Simulation summary

Compound  Space group  Functional  Result
BiGaCoLa2  P4/mmm, No. 123  r²SCAN+rVV10  number of 4s electrons per gallium atom in filled states 1.3; band center ε_4s − EF of occupied Ga states -6.48 eV; number of 4p electrons per gallium atom in filled states 1.9; band center ε_4p − EF of occupied Ga states -2.43 eV; number of 6s electrons per bismuth atom in filled states 1.6; band center ε_6s − EF of occupied Bi states -10.72 eV
WTl2CsBr8  P2/m, No. 10  r²SCAN+U+rVV10  number of 5p electrons per cesium atom in filled states 6.0; band center ε_5p − EF of occupied Cs states -7.38 eV; number of 6s electrons per thallium atom in filled states 1.8; band center ε_6s − EF of occupied Tl states -4.11 eV; number of 6p electrons per thallium atom in filled states 1.0; number of 5d electrons per tungsten atom in filled states 4.4
In5Ir6B2  P-62m, No. 189  r2SCAN meta-GGA  number of 5d electrons per iridium atom in filled states 8.0; band center ε_5d − EF of occupied Ir states -2.54 eV; number of 5s electrons per indium atom in filled states 1.1; band center ε_5s − EF of occupied In states -5.58 eV; number of 5p electrons per indium atom in filled states 1.9; band center ε_5p − EF of occupied In states -3.43 eV
PaBi2Cs2Te6  C2/m, No. 12  r²SCAN+rVV10  number of 5p electrons per cesium atom in filled states 6.0; normalized first moment of the occupied Cs 5p projected density of states about the VBM -9.47 eV; number of 6s electrons per bismuth atom in filled states 2.0; normalized first moment of the occupied Bi 6s projected density of states about the VBM -11.18 eV; number of 6p electrons per bismuth atom in filled states 2.5; number of 6d electrons per protactinium atom in filled states 2.5
As8Se3  R-3m, No. 166  r²SCAN+rVV10  number of 4s electrons per arsenic atom in filled states 1.8; band center ε_4s − EF of occupied As states -11.27 eV; number of 4p electrons per arsenic atom in filled states 3.1; band center ε_4p − EF of occupied As states -4.52 eV; number of 4p electrons per selenium atom in filled states 4.3; band center ε_4p − EF of occupied Se states -3.92 eV
Pd2Cu6Ge  C2/m  r2SCAN meta-GGA  number of 4p electrons per germanium atom in filled states 3.1; band center ε_4p − EF of occupied Ge states -4.15 eV
Nb5PbSe8  C2/m, No. 12  r2SCAN meta-GGA  number of 6s electrons per lead atom in filled states 1.9; band center ε_6s − EF of occupied Pb states -8.69 eV; number of 6p electrons per lead atom in filled states 1.7; number of 4d electrons per niobium atom in filled states 4.2; band center ε_4d − EF of occupied Nb states -2.93 eV; number of 4p electrons per selenium atom in filled states 4.4
V2Zn3O8  C2/c, No. 15  r2SCAN meta-GGA  number of 3d electrons per zinc atom in filled states 9.9; normalized first moment of the occupied Zn 3d projected density of states about the VBM -4.20 eV; number of 3d electrons per vanadium atom in filled states 2.9; normalized first moment of the occupied V 3d projected density of states about the VBM -3.18 eV; number of 2p electrons per oxygen atom in filled states 5.0; normalized first moment of the occupied O 2p projected density of states about the VBM -2.43 eV
Pb4Sn2Sb2O13  Imm2  r2SCAN meta-GGA  number of 6s electrons per lead atom in filled states 1.8; normalized first moment of the occupied Pb 6s projected density of states about the VBM -5.42 eV; number of 6p electrons per lead atom in filled states 1.0; normalized first moment of the occupied Pb 6p projected density of states about the VBM -2.93 eV; number of 5s electrons per tin atom in filled states 0.6; normalized first moment of the occupied Sn 5s projected density of states about the VBM -6.58 eV
ZnPdEu  Pnma, No. 62  r2SCAN meta-GGA  number of 5d electrons per europium atom in filled states 1.9; band center ε_5d − EF of occupied Eu states -2.58 eV; number of 4f electrons per europium atom in filled states 6.8; band center ε_4f − EF of occupied Eu states -0.40 eV; number of 4d electrons per palladium atom in filled states 9.4; band center ε_4d − EF of occupied Pd states -3.13 eV
Sc4SiSe2  Cmcm, No. 63  r2SCAN meta-GGA  number of 3d electrons per scandium atom in filled states 1.9; band center ε_3d − EF of occupied Sc states -2.24 eV; number of 3p electrons per silicon atom in filled states 3.5; band center ε_3p − EF of occupied Si states -2.30 eV; number of 4p electrons per selenium atom in filled states 4.7; band center ε_4p − EF of occupied Se states -5.11 eV
Al2AgSc2  P4/mbm, No. 127  r2SCAN meta-GGA  number of 3d electrons per scandium atom in filled states 1.8; band center ε_3d − EF of occupied Sc states -1.26 eV; number of 4d electrons per silver atom in filled states 9.7; band center ε_4d − EF of occupied Ag states -5.33 eV; number of 3p electrons per aluminum atom in filled states 2.6; band center ε_3p − EF of occupied Al states -2.34 eV
AlZn2PdY4  R-3m, No. 166  r2SCAN meta-GGA  number of 4d electrons per yttrium atom in filled states 2.3; band center ε_4d − EF of occupied Y states -1.98 eV; number of 4d electrons per palladium atom in filled states 9.3; band center ε_4d − EF of occupied Pd states -3.40 eV; number of 3d electrons per zinc atom in filled states 9.9; band center ε_3d − EF of occupied Zn states -7.33 eV
Ru2YSb2  I4/mmm, No. 139  r2SCAN meta-GGA  number of 5p electrons per antimony atom in filled states 3.3; band center ε_5p − EF of occupied Sb states -4.51 eV
Cu2Y3B2N3  I4/mmm, No. 139  r2SCAN meta-GGA  number of 4d electrons per yttrium atom in filled states 1.6; band center ε_4d − EF of occupied Y states -3.45 eV; number of 3d electrons per copper atom in filled states 9.6; band center ε_3d − EF of occupied Cu states -3.77 eV; number of 2p electrons per boron atom in filled states 2.4; band center ε_2p − EF of occupied B states -4.46 eV
rhombohedral P  -  r²SCAN+rVV10  number of 3p electrons per phosphorus atom in filled states 3.3; band center ε_3p − EF of occupied P states -5.78 eV